InTaS2Se2, sheet | PET-MAD-S 1.6 (machine-learned potential) | heat of formation -0.8 eV/atom
MoReSe4, sheet | r2SCAN (remark: doubtful: it includes the strain energy of another functional's geometry) | heat of formation -0.4 eV/atom
ordered Hf0.75Zr0.25S2 in Cmmm | WC (remark: doubtful: it includes the strain energy of another functional's geometry) | heat of formation -1.4 eV/atom
orthorhombic Cl3CsPb in Pnma | PBE | heat of formation -1.6 eV/atom